Calculated properties

Q: What does PBEsol give for a neutral Ba vacancy in rhombohedral BaTiO3 (R3m) (35-atom cell, from the pure elements) (remark: doubtful: it includes the strain energy of another functional's geometry)?
A: The formation energy is 9.36 eV.

Task: estimate the PBEsol result for a neutral germanium monovacancy in GeTiO4 (F-43m, no. 216) (24-atom supercell, referenced to the pure elements).
Answer: formation energy 13.35 eV